According to r2SCAN+D4, Si₃BrCl₆ (space group R3̄) has a V/N of 27 Å³ per atom.
According to r2SCAN+rVV10, the cesium lutetium oxide CsLuO₂ (space group P3̄m1) has a V/N of 18 Å³ per atom.